When Ca3Mn(SO4)2(OH)6·3H2O (space group No. 194) is calculated with r²SCAN+U, the Curie–Weiss temperature is -2.0 K.

When BaCo(AsO4)2 (space group No. 148) is calculated with r²SCAN+U, the Curie–Weiss temperature is -13 K.

When SrCaMnNbO6 (space group No. 119) is calculated with r²SCAN+U (remark: Some of its fitted couplings may be false, so none of these values can be relied on), the Curie–Weiss temperature is -71 K.

When Li8Mn2Pa2O11 (space group No. 1) is calculated with r²SCAN+U, the Curie–Weiss temperature is -9.3 K.